GGA-PBEsol run on monoclinic Ag4SbSe4 (110) surface in C2/m, thickness t = 7.4 Å (remark: doubtful: the gap is so narrow that the bands may be crossed or inverted) finished: computed smallest valence-to-conduction band gap at the same k-point = 0.137 eV
r²SCAN run on trigonal RbCoBiCl6 in P312 finished: average volume per atom = 32 Å³ per atom
r²SCAN run on monoclinic YSc4In3N8 in C2/m, P dopant on a N site (next to 2 In, 2 Sc and 2 Y), 1 of 16 replaced finished: unit cell dimension a = 21.64 Å, b-axis lattice constant = 3.315 Å, unit-cell parameter c = 5.705 Å, ⟨dNN⟩ (dopant site, 6-fold coordination) = 2.496 Å, ΔV/V (per-atom volumes) = 3.923 %
r2SCAN+rVV10 run on tetragonal Ni5SnSe2 in I4/mmm finished: computed bandgap energy = 0.0 eV
HSE12 run on cubic RaPo (110) surface in Fm-3m, thickness t = 12.9 Å (remark: doubtful: it includes the strain energy of another functional's geometry) finished: surface energy σ = 0.5 J/m^2
GGA-PBEsol run on hexagonal CaPtAs (11-20) surface in P-6m2, thickness t = 8.4 Å finished: E_vac − EF = 3.9 eV
HSE06+D3 run on PoHgSe2 in C2/m, sheet, 2 layers finished: electron affinity = 3.9 eV
GGA-PBEsol run on trigonal HfNbCSn in P-3m1 finished: density of states N(E) averaged over approximately EF ± 0.4 eV = 0.381 states/eV per atom
GGA-PBEsol run on D019 Fe3Ga in P63/mmc finished: unit cell dimension a = 5.094 Å, unit-cell parameter c = 4.110 Å
GGA-PBEsol run on HfPdNiAl in P63mc finished: density of states N(E) averaged over approximately EF ± 0.2 eV = 0.591 states/eV per atom, isotropic shear modulus μ (Hill approximation) = 62.94 GPa, aggregate Young's modulus Y (VRH) = 167.8 GPa, C11 = 256.0 GPa, C12 = 132.7 GPa, C13 = 116.4 GPa
r2SCAN+D3(BJ)-ATM run on Ba2IrPdIn4 in Amm2 finished: density of states N(E) averaged over approximately EF ± 0.2 eV = 0.438 states/eV per atom
PBEsol+D3 run on rhombohedral ordered In0.25Al0.75P0.5Sb0.5 (11-20) surface in R3m, thickness t = 10.5 Å finished: electron affinity = 4.2 eV